{"compound": "TiMn2NiO6", "space_group": "R3", "method": "r2SCAN+U", "calculated density [g/cm3]": 5.17, "energy relative to the most stable decomposition products [meV atom⁻¹]": 86}
{"compound": "BiNa2KO4", "space_group": "C2/m", "method": "r2SCAN+rVV10", "calculated density [g/cm3]": 5.20, "energy relative to the most stable decomposition products [meV atom⁻¹]": 47, "cohesive energy [eV atom⁻¹]": 3.64}
{"compound": "Pd7Na", "space_group": "P6_3/mmc", "method": "r2SCAN meta-GGA", "calculated density [g/cm3]": 10.50, "energy relative to the most stable decomposition products [meV atom⁻¹]": 27, "cohesive energy [eV atom⁻¹]": 3.76, "density of states at the Fermi level [per eV per atom]": 1.13}
{"compound": "Pd8Te", "space_group": "I4/mmm", "method": "r2SCAN meta-GGA", "calculated density [g/cm3]": 11.60, "energy relative to the most stable decomposition products [meV atom⁻¹]": 12, "cohesive energy [eV atom⁻¹]": 4.02, "density of states at the Fermi level [per eV per atom]": 0.99}
{"compound": "Rh2ZnSe4", "space_group": "Fd-3m", "method": "r2SCAN meta-GGA", "calculated density [g/cm3]": 6.83, "energy relative to the most stable decomposition products [meV atom⁻¹]": 5, "cohesive energy [eV atom⁻¹]": 3.81}
{"compound": "Bi6CaS9", "space_group": "P-31m", "method": "r2SCAN+rVV10", "calculated density [g/cm3]": 5.99, "energy relative to the most stable decomposition products [meV atom⁻¹]": 118, "cohesive energy [eV atom⁻¹]": 3.39, "density of states at the Fermi level [per eV per atom]": 0.33}
{"compound": "Ta2O5", "space_group": "C2/m", "measured": "Ta2O5 (orthorhombic): density = 8.02 g/cm³ (theoretical density); Ta2O5 (phase not stated): cohesive energy = 7.16 eV per atom (atomization enthalpy at 298 K, from measured heats, thermochemical cycle)", "method": "r2SCAN meta-GGA", "calculated density [g/cm3]": 7.59, "energy relative to the most stable decomposition products [meV atom⁻¹]": 14, "cohesive energy [eV atom⁻¹]": 7.38}
{"compound": "Co2Mo3AsN", "space_group": "Fd-3m", "method": "r2SCAN meta-GGA", "calculated density [g/cm3]": 9.73, "energy relative to the most stable decomposition products [meV atom⁻¹]": 11, "cohesive energy [eV atom⁻¹]": 5.10, "density of states at the Fermi level [per eV per atom]": 0.46}